Calculations on tetragonal Hg$_{2}$ZnS$_{3}$ (No. 131) with r²SCAN+rVV10 yield a net magnetic moment μ of 0.00 μB per atom.

Calculations on orthorhombic silicon monoselenide (No. 63) with r²SCAN+rVV10 yield a net magnetic moment μ of 0.00 μB per atom.

With r²SCAN+rVV10, we obtain for monoclinic Y$_{2}$(BF$_{4}$)F$_{5}$ (No. 11) a net magnetic moment μ of 0.00 μB per atom.

Calculations on monoclinic Mg$_{3}$SbP (No. 11) with r²SCAN+rVV10 yield a net magnetic moment μ of 0.00 μB per atom.

Calculations on cubic GaGe$_{14}$Sb (No. 216) with DFT (r2SCAN) yield a net magnetic moment μ of 0.00 μB per atom.

With DFT (r2SCAN), we obtain for monoclinic SbO$_{2}$F (No. 15) a net magnetic moment μ of 0.00 μB per atom.

With r²SCAN+rVV10, we obtain for rhombohedral Sn$_{4}$As$_{2}$Se (No. 166) a net magnetic moment μ of 0.00 μB per atom.

Calculations on tetragonal Cs$_{4}$AuSn$_{3}$ (No. 82) with DFT (r2SCAN) yield a net magnetic moment μ of 0.00 μB per atom.

With r²SCAN+rVV10, we obtain for La3ScAs4 (C2/m) a net magnetic moment μ of 0.00 μB per atom.

Calculations on monoclinic CuMgCoO$_{3}$ (No. 11) with r²SCAN+U yield a net magnetic moment μ of 0.00 μB per atom.

Calculations on orthorhombic CuZnIn (No. 74) with r²SCAN+rVV10 yield a net magnetic moment μ of 0.00 μB per atom.

With DFT (r2SCAN), we obtain for hexagonal CoNi$_{6}$Ga (No. 187) a net magnetic moment μ of 0.64 μB per atom.

With HSE06+D3, we obtain for monoclinic NdTiTe$_{3}$ (No. 12) (remark: 4f moments left out; the magnetic order is undecided) a net magnetic moment μ of 0.00 μB per atom.

With r²SCAN+U+rVV10, we obtain for rhombohedral Co$_{5}$TeO$_{8}$ (No. 166) a net magnetic moment μ of 0.21 μB per atom.

With DFT (r2SCAN), we obtain for monoclinic As$_{4}$Te$_{4}$ (No. 14) a net magnetic moment μ of 0.00 μB per atom.

With DFT (r2SCAN), we obtain for AuGaZrO4 (C2/c) a net magnetic moment μ of 0.00 μB per atom.